crystal	theory	remark	log10 of an upper bound on the high-pressure rate constant in s⁻¹ at 200 °C	log10 of an upper bound on the high-pressure rate constant in s⁻¹ at 300 °C	log10 of an upper bound on the high-pressure rate constant in s⁻¹ at 400 °C
gas-phase reaction GeCl3(NHiPr) → GeCl3 + NHiPr	a collision-limit estimate on ωB97M-V//PBE0-D3(BJ)	not checked against measurements	-16.1	-9.8	-5.3